Simulation summary

When the SiGe(001)–ZrSi2 interface is calculated with r2SCAN with HSE06 band edges, the n-type SBH is 0.644 eV and the p-type SBH is 0.391 eV.

When the InBi(102) (P4/nmm)/Si2N2O(100) (Cmc21) contact is calculated with r2SCAN+rVV10 with HSE06 band edges (remark: this method failed a lab check: a barrier's change between two metals on one substrate), the n-type SBH is 3.93 eV and the p-type SBH is 2.72 eV.

We ran an estimate of the branch point (r2SCAN) on Be2Sn2SbP3 [C2] and found that its EBP − E_VBM is -0.18 eV.

When the SiGe(001)–WSi2 interface is calculated with r2SCAN meta-GGA, the interfacial energy σ is 1.67 J m⁻².

We ran r2SCAN+rVV10 on a film of BaSe3(100) (P-421m) on ZnTe(110) (F-43m), coincidence cell 3 and found that its interfacial work of separation is 0.295 J m⁻², its shortest film–substrate distance is 2.46 Å and its interfacial dipole is -0.152 eV.

When a ZrS2(0001) (P-3m1)/KLaO2(0001) (R-3m) stack is calculated with r2SCAN+rVV10 with HSE06 band edges, the valence band offset of ZrS2 with respect to KLaO2 is -0.807 eV and the conduction band offset of ZrS2 with respect to KLaO2 is -4.27 eV.

When the BiI3/GeSe vdW heterojunction is calculated with r2SCAN+rVV10 with HSE06 band edges, the conduction band offset of BiI3 with respect to GeSe is -1.44 eV.

When a film of Pb(100) (Fm-3m) on AgLaOS(001) (P4/nmm) is calculated with r2SCAN+rVV10, the shortest film–substrate distance is 2.79 Å.

We ran r2SCAN+rVV10 with HSE06 band edges on the ZrSeS/MoSSe vdW heterojunction (remark: this method failed a lab check: barrier for holes) and found that its valence band offset of MoSSe with respect to ZrSeS is 0.628 eV.

We ran r2SCAN+rVV10 with HSE06 band edges on a SrTe(100) (Fm-3m)/SiO2(10-11) (P3221) stack, coincidence cell 2 and found that its valence band offset of SrTe with respect to SiO2 is 3.95 eV and its conduction band offset of SrTe with respect to SiO2 is -1.72 eV.

We ran r2SCAN+rVV10 with HSE06 band edges on a SrNb2O6(101) (P21/c)/MgF2(101) (P42/mnm) stack and found that its valence band offset of SrNb2O6 with respect to MgF2 is 1.93 eV and its conduction band offset of SrNb2O6 with respect to MgF2 is -3.19 eV.

When monolayer MoSi2N4 on an In(101) electrode is calculated with r2SCAN+rVV10 with HSE06 band edges (remark: this method failed a lab check: a barrier's change between two contacts, against spectra), the n-type SBH is 0.190 eV and the p-type SBH is 2.19 eV.

We ran r2SCAN+rVV10 on monolayer GaS on Cu(100) and found that its work per unit area to rigidly separate the interface is 0.698 J m⁻², its vertical separation dz at the interface is 2.29 Å, its contact work function is 4.65 eV and its shift of the vacuum level caused by the 2D overlayer is -0.510 eV.

When a film of Li2O(111) (Fm-3m) on SrTiO3(100) (Pm-3m) is calculated with r2SCAN+rVV10, the interfacial work of separation is 1.64 J m⁻², the shortest film–substrate distance is 1.85 Å and the interfacial dipole is -2.02 eV.

When the TiAl(101) (P4/mmm)/CdAs2(110) (I4122) contact is calculated with r2SCAN+rVV10 with HSE06 band edges (remark: this method failed a lab check: a barrier's change between two metals on one substrate), the n-type SBH is 0.0815 eV and the p-type SBH is 0.828 eV.

When a film of PtGe(101) (Pnma) on CuCl(110) (F-43m) is calculated with r2SCAN+rVV10, the shortest film–substrate distance is 2.47 Å and the interfacial dipole is 0.154 eV.